Q: What does ωB97M-V//ωB97X-D3(BJ) give for the gas-phase formation of ZrHF$_3$ and Al(CH$_3$)$_2$F from ZrF$_4$ and AlH(CH$_3$)$_2$ via ligand exchange (remark: not checked against measurements)?
A: The reaction enthalpy at 298 K is 21.8 kJ/mol, the Gibbs energy of reaction at 100 °C and 1 bar is 16.7 kJ/mol, the Gibbs energy of reaction at 200 °C and 1 bar is 15.4 kJ/mol, the Gibbs energy of reaction at 300 °C and 1 bar is 14.0 kJ/mol and the Gibbs energy of reaction at 400 °C and 1 bar is 12.7 kJ/mol.

Task: estimate the PBE0-D3(BJ)//ωB97X-D3(BJ) result for the gas-phase formation of SiH$_3$I and SiH$_2$IN(CH$_3$)$_2$ from SiH$_3$N(CH$_3$)$_2$ and SiH$_2$I$_2$ via ligand exchange (remark: not checked against measurements).
Answer: reaction enthalpy at 298 K -23.6 kJ/mol

Q: What does CCSD(T)//PBE0-D3(BJ) give for the gas-phase reaction SiH2Br2 + H2O → SiH2Br(OH) + HBr?
A: The reaction enthalpy at 298 K is -12.7 kJ/mol.

Task: estimate the r²SCAN-D4//PBE0-D3(BJ) result for the gas-phase reaction GeH2 → Ge + H2 (remark: not checked against measurements).
Answer: reaction enthalpy at 298 K 124.2 kJ/mol

Task: estimate the ωB97M-V//PBE0-D3(BJ) result for the gas-phase reaction Hf(MeCp)(OiPr)3 → Hf(MeCp)(OH)(OiPr)2 + propene (remark: not checked against measurements).
Answer: reaction enthalpy at 298 K 70.8 kJ/mol, Gibbs energy of reaction at 298 K and 1 bar 13 kJ/mol, Gibbs energy of reaction at 500 K and 1 bar -29 kJ/mol and Gibbs energy of reaction at 700 K and 1 bar -72 kJ/mol

Q: What does optB88-vdW//PBE0-D3(BJ) give for the gas-phase reaction CH3CH(CH3)NCCH2 → CH3CHCH2 + CH2CNH (remark: not checked against measurements)?
A: The reaction enthalpy at 298 K is 80.2 kJ/mol.

Task: estimate the RPBE//PBE0-D3(BJ) result for the gas-phase reaction Al(CH3CH(CH2)CH3)2Cp → Al(CH3CH(CH2)CH3)(CH3)Cp + CH3CHCH2 (remark: not checked against measurements).
Answer: reaction enthalpy at 298 K 34.3 kJ/mol

Q: What does ωB97M-V//PBE0-D3(BJ) give for the gas-phase reaction SiMe2Cl2 + NH3 → SiMe2Cl(NH2) + HCl?
A: The reaction enthalpy at 298 K is 36.4 kJ/mol, the Gibbs energy of reaction at 298 K and 1 bar is 36 kJ/mol, the Gibbs energy of reaction at 500 K and 1 bar is 35 kJ/mol and the Gibbs energy of reaction at 700 K and 1 bar is 33 kJ/mol.